r²SCAN gives FeCuAl (No. 129) a mean energy for a set of vacant lattice sites of 1.12 eV.